Simulation summary

With rVV10, we obtain for phenanthrene (C₁₄H₁₀) (pressurized to 2 GPa) a m_h* (harmonic average over directions) of 1.733 m0.
With vdW-DF-C09, we obtain for Cs₈SeSTe₂ (P2/m) (remark: doubtful) a m_h* (harmonic average over directions) of 2.121 m0.
With LDA, we obtain for Ga₂In₃N₅ (I-4m2) (remark: doubtful: the gap is so narrow that the bands may be inverted) a m_h* (harmonic average over directions) of 0.080 m0.
Calculations on C₂H₂Cl₄ (P2₁/c) with LAK (remark: doubtful) yield a m_h* (harmonic average over directions) of 2.778 m0.
Calculations on K3SbO4 (P-43n) with SCAN (remark: doubtful) yield a m_h* (harmonic average over directions) of 6.947 m0.
Calculations on SnBePAs (Cc) with vdW-DF2 yield a m_h* (harmonic average over directions) of 0.163 m0.
Calculations on C6H4S4 (P-1) (at 3 GPa) with rVV10 yield a m_h* (harmonic average over directions) of 1.791 m0.
With PBEsol, we obtain for AlAgBaF₆ (P312) (pressurized to 1.5 GPa) (remark: doubtful) a m_h* (harmonic average over directions) of 7.629 m0.
With mBJ, we obtain for Al₃Ga₂InSb₆ (R3) a m_h* (harmonic average over directions) of 0.173 m0.
With r2SCAN, we obtain for CsLaTe2 (P63/mmc) a m_h* (harmonic average over directions) of 0.695 m0, a G_VRH of 14.32 GPa, a polycrystalline Young's modulus (Hill) of 36.27 GPa, a second-order elastic constant C11 of 43.61 GPa and a second-order elastic constant C12 of 17.30 GPa.
Calculations on CdAl₂O₄ (cadmium aluminum oxide) (Imma) with PBEsol yield a m_h* (harmonic average over directions) of 1.117 m0, a G_VRH of 83.42 GPa, a polycrystalline Young's modulus (Hill) of 218.2 GPa, a polycrystalline Poisson's ratio ν (Hill average) of 0.308 and a longitudinal wave speed c_L in a polycrystal of 7.623 km s⁻¹.
Calculations on YLaO₂Te (I4mm) (-0.8% equibiaxial strain in (001)) with r2SCAN yield a m_h* (harmonic average over directions) of 0.489 m0, an energy difference ΔE with respect to the unstrained lattice of 1.574 meV/atom and a ⟨σ_∥⟩ (tension positive) of -1.533 GPa.
Calculations on TlKBr₂ (R-3m) with r2SCAN yield a m_h* (harmonic average over directions) of 1.096 m0, a G_VRH of 7.58 GPa, a polycrystalline Young's modulus (Hill) of 19.91 GPa, a second-order elastic constant C11 of 27.18 GPa and a second-order elastic constant C12 of 10.24 GPa.
With GLLB-SC, we obtain for HfCdN₂ (I4₁/amd) a m_h* (harmonic average over directions) of 0.619 m0.
With r²SCAN+D3(BJ), we obtain for MgAs₄O₈ (P-1) (remark: doubtful: it relaxed to a cell whose proportions differ from the given one's by over 8%) a m_h* (harmonic average over directions) of 1.536 m0.
With GAM, we obtain for Ba₂OTe (P4/nmm) (-1% equibiaxial strain in (001)) a m_h* (harmonic average over directions) of 0.570 m0, a median energy of optical excitations of 4.912 eV, an energy difference ΔE with respect to the unstrained lattice of 2.141 meV/atom and a ⟨σ_∥⟩ (tension positive) of -0.918 GPa.
Calculations on Ag₅Se₂Cl (C2/m) (+1.6% equibiaxial strain in (001)) with vdW-DF-C09 yield a m_h* (harmonic average over directions) of 0.688 m0.
With PBEsol, we obtain for Na2MgI4 (Cmmm) a m_h* (harmonic average over directions) of 0.767 m0, a G_VRH of 7.77 GPa, a polycrystalline Young's modulus (Hill) of 19.33 GPa, a polycrystalline Poisson's ratio ν (Hill average) of 0.243 and a longitudinal wave speed c_L in a polycrystal of 2.441 km s⁻¹.
Calculations on Cs₂SeS₂ (Cmc2₁) (under uniaxial strain of -2% in the [001] direction) with PBEsol yield a m_h* (harmonic average over directions) of 2.175 m0, an energy difference ΔE with respect to the unstrained lattice of 0.894 meV/atom and a uniaxial stress (+ tensile, − compressive) of -0.400 GPa.
In the lab, unstrained SnSe (orthorhombic, distorted NaCl, Pnma) shows a hole mass of 0.15 m_e. With rev-vdW-DF2, we obtain for orthorhombic tin(II) selenide (Pnma) (+3.38% [010]/[001] shear strain) a m_h* (harmonic average over directions) of 0.265 m0, an energy difference ΔE with respect to the unstrained lattice of 3.635 meV/atom and a shearing stress of 1.264 GPa.
With r²SCAN+D3(BJ), we obtain for BSe (boron monoselenide) (R-3m) (pressurized to 3 GPa) a m_h* (harmonic average over directions) of 0.454 m0.
Measurements on unstrained InP (F-43m) find a hole mass of 0.4 m_e (298 K). With TASK, we obtain for zinc blende indium(III) phosphide (F-43m) (+4.5% [001]/[110] shear strain) a m_h* (harmonic average over directions) of 0.234 m0.
With HSE06, we obtain for HfBi₂BaO₆ (R3) (+1.5% [0001]/[1-100] shear strain) (remark: doubtful) a m_h* (harmonic average over directions) of 1.940 m0.
With r2SCAN, we obtain for Al₃Ga₄Sb₂As₅ (Imm2) a m_h* (harmonic average over directions) of 0.170 m0.